Q: What does DFT-LDA give for rhombohedral Te$_2$As$_2$Se in R-3m, rhombohedral?
A: The hole effective mass m$_h$* harmonically averaged over directions is 0.240 mₑ.

Q: What does GGA-PBEsol give for monoclinic Li$_2$Ga$_2$Se$_3$S in C2, monoclinic?
A: The average high-frequency dielectric constant is 5.779 and the mean long-wavelength refractive index is 2.404.